First-principles data

r²SCAN+rVV10 run on bare C54-phase TiSi2(001), Br atom (bonded to Ti of the surface; one of 2 alike) of reacted SiBr4 (split into Br2Si (on Si and Ti) and 2 × Br (on Ti)), coverage 0.64 per nm² (remark: the thin slab distorts; the surface is metastable, as it has a lower form; other products may be lower) finished: bond length Br-Ti (to the surface) = 2.43 Å, height above the adsorbate-free surface's top heavy atom = 2.5 Å